Calculated properties

Crystal  System  Functional  Remark  Result  lab value
a-InGaZnO4 at a low density of 5.24 g/cm³  In atom (bonded to 5 O; 3.00 Å from the defect) at an O vacancy holding two H (charge 0; as two H on metals; the missing O was bonded to 2 Ga and 1 Zn; nearest metals Zn at 1.7 Å, Ga at 2.0 Å, Ga at 2.7 Å, Zn at 2.8 Å and Zn at 3.5 Å)  r²SCAN  not checked against measurements; a learned potential made the glass; includes a lasting rearrangement of the glass; with the core hole its sign may differ  initial-state In 1s binding-energy shift (relative to its element's mean in the defect-free film) 0.35 eV; initial-state In 1s binding-energy shift (relative to the same atom without the defect) 0.00 eV  -
otherwise H-passivated Si(001)-2×1 surface with non-rebonded SB steps  reaction Si3H8(g) → Si2H5* + SiH3* (dissociative adsorption) at two neighbouring atoms of a step's edge (bare Si and bare Si), A = 4.73 nm² per surface cell  transition-state theory on HSE06-D3(BJ)//r2SCAN+rVV10  r2SCAN+rVV10 missed its lab check on barriers; a spin crossing wasn't calculated  log10 of the rate constant of crossing the barrier in s⁻¹ (from the adsorbed state, 800 °C) 9.0; log10 of the rate constant of crossing the barrier in s⁻¹ (from the adsorbed state, 1000 °C) 9.5  -
lone Mo adatom on the Zr-alloyed W(110) surface, with Zr in 25% of top-layer sites  -  GGA-PBEsol  not checked against measurements; the added element's arrangement is assumed  hopping diffusion barrier in the easiest direction 2.160 eV  -
O interstitial in 1:1:2 (In:Ga:Zn) amorphous In-Ga-Zn oxide  EF at the CBM, referenced to ½O2  HSE  a learned potential made the glass; not checked against measurements, and a related check on crystals missed  standard deviation over sites of the formation energy (charge 0) 0.20 eV; standard deviation over sites of the formation energy (charge -2) 0.43 eV  -
methylated amorphous SiO2 with 2.8 Si-CH3/nm² and 1.4 OH/nm² (model of SiOCH)  reaction O-H* + Ru(EtCp)2 → O-Ru(EtCp)* + EtCpH (Ru(EtCp)2 = bis(ethylcyclopentadienyl)ruthenium) at a full inhibitor layer of (tert-butyl)(dimethylamino)dimethylsilane (bound by SiMe2(tBu)(NMe2) + H* → SiC6H15* + C2H7N; 0.7 per nm²), A = 1.45 nm² per cell  HSE06-D3(BJ)//r2SCAN+rVV10  not checked against measurements; one patch of a glass that a learned potential made; the slab may have a lower form  transition-state energy (relative to the separated reactants) 1.89 eV; activation barrier (from the adsorbed state) 2.81 eV; shift of the transition-state energy by the inhibitor (inhibited less uninhibited surface, each at its best site) 0.65 eV; reaction energy (from the separated reactants to the adsorbed products) 1.17 eV; reaction energy (from the separated reactants to the separated products) 2.46 eV  -
wurtzite GaN with Y on 33.3% of the cation sites  (0001) film at -3% biaxial strain, one quasi-random Ga32Y16N48 cell  LDA  not checked against measurements  static permittivity perpendicular to c (at fixed strain) 11.96; static permittivity along c (at fixed strain) 13.61  -
reaction AlH3(N(CH3)3)(g) + MoO2Br2(g) → Mo(s) + 1/2 AlBr3(g) + 1/2 AlBr(g) + HCN(g) + 2 CO(g) + 11/2 H2(g)  -  RPBE//rev-vdW-DF2  this method missed its lab check, putting depositions too far uphill  electronic reaction energy 4.84 eV; reaction free energy with each gas at 1 bar (200 °C) -1.01 eV; reaction free energy with each gas at 1 bar (300 °C) -2.01 eV; reaction free energy with each gas at 1 bar (400 °C) -3.02 eV  -
O vacancy near the amorphous Al2O3/amorphous InGaZn4O7 interface  2.2 Å from interface 1 in a-InGaZn4O7, coordinated by 4 Zn  TASK  one site in one model; the glass itself may hold the carrier; a lower structure may be missing; the same calculation in HSE06 missed its lab check  transition level above valence band of amorphous InGaZn4O7 (+2/0) 0.90 eV  -
the gas-phase reaction MgI2 → MgI + I  -  a collision-limit estimate on ωB97M(2)//PBE0-D3(BJ)  not checked against measurements  log10 of an upper bound on the high-pressure rate constant in s⁻¹ (200 °C) -18.7; log10 of an upper bound on the high-pressure rate constant in s⁻¹ (300 °C) -12.5; log10 of an upper bound on the high-pressure rate constant in s⁻¹ (400 °C) -8.2  -
Si nitride Si-N bond cleavage by HF2⁻ (Si(NHSiH3)2F-NHSiH3 cluster, aqueous phase)  associative attack at 1 molar etchant, with 3 more water molecules included explicitly  ωB97M-V/SMD//B3LYP-D4  this method missed its lab check; ωB97M-V's Si-N barriers are far below those from measured etch rates  Gibbs energy barrier at 25 °C (largest rise from the reactants or any minimum reached first) 37.5 kJ/mol; log10 of the Eyring rate per bond in s⁻¹ (25 °C, 1 mol/L of etchant) 6.2; log10 of the second-order Eyring rate constant per bond in L mol⁻¹ s⁻¹ (25 °C, dilute limit) 6.2  -
[PtCl(OH)3(H2O)2] in aqueous solution  S = 0 state in an octahedral environment  ωB97M-V/SMD//B3LYP-D4 with 12 explicit outer waters  -  total intrinsic atomic orbital charge on the outer waters 0.03 e  -
A15 Mo3Ge  -  RPBE  -  lattice constant a 4.9824 Å  a = 4.933 Å (A15)
AlN (wurtzite), Zn content 8.33% and Ta content 4.17% of cation sites  fully relaxed, single Al42Zn4Ta2N48 SQS  GGA-PBEsol  the same calculation in r2SCAN+rVV10 missed its lab check  electromechanical coupling kt² 8.4 %  -
surface reaction W(OH)* + H* → W* + H2O* on the Si-terminated tetragonal WSi2(112) surface  -  harmonic transition-state theory on rev-vdW-DF2  this method missed its lab check on barriers; the saddle is only one stage's, and another may be higher; DFT didn't follow the whole path  log10 of the forward rate constant in s⁻¹ (200 °C, per site at unit coverages) -12.3; log10 of the forward rate constant in s⁻¹ (300 °C, per site at unit coverages) -8.0; log10 of the forward rate constant in s⁻¹ (400 °C, per site at unit coverages) -4.9; log10 of the backward rate constant in s⁻¹ (300 °C, per site at unit coverages) 11.4  -
the sublimation In2(C7H17N2O)2(Me)4(s) → In2(C7H17N2O)2(Me)4(g) (C7H17N2O has SMILES CN(C)CC([O-])CN(C)C)  molecular crystal, space group P-1, 1 formula unit per primitive cell, an ordered model of a disordered crystal  rev-vdW-DF2  this method missed its lab check on differences between like compounds; probably too high, as the crystal has no thermal expansion or disorder; a very soft mode may overstate the entropy and pressure  sublimation entropy at 298 K and 1 bar 237 J/(mol K)  -
gaseous PtF2  name: platinum difluoride  ωB97X-D3(BJ)  -  zero-point energy 0.106 eV  -